Calculated properties

According to DFT-PBEsol, Cu₃TaTi₂ (#156) (at 15 GPa) has a near-Fermi-level density of states (DOS, window half-width ≈ 0.2 eV) of 0.946 states/eV per atom.

At the DFT-PBE level, Ti₅C₂N₃ (#12) (+0.5% biaxial strain in the (001) plane) shows a near-Fermi-level density of states (DOS, window half-width ≈ 0.2 eV) of 0.355 states/eV per atom, a total energy per atom referenced to zero strain of 0.948 meV/atom and a mean in-plane stress σ∥ (positive = tensile) of 2.994 GPa.

According to RPBE, Fe (#225) (remark: doubtful) has a near-Fermi-level density of states (DOS, window half-width ≈ 0.2 eV) of 1.767 states/eV per atom, a mean magnitude of the group velocity on the Fermi surface of 3.492 10⁵ m/s, a Hill shear modulus of 168.9 GPa, an aggregate Young's modulus Y (VRH) of 418.8 GPa, an elastic stiffness coefficient c11 of 402.1 GPa and an elastic stiffness coefficient c12 of 200.5 GPa. As measured, Fe (Im-3m) has a shear modulus of 81.6 GPa (293 K, soft). As measured, Fe (bcc, Im-3m) has a Young's modulus of 211.4 GPa.

According to DFT-PBE, W₃GeSi₅ (#8) (-1% biaxial strain in the (010) plane) (remark: doubtful) has a near-Fermi-level density of states (DOS, window half-width ≈ 0.2 eV) of 0.098 states/eV per atom.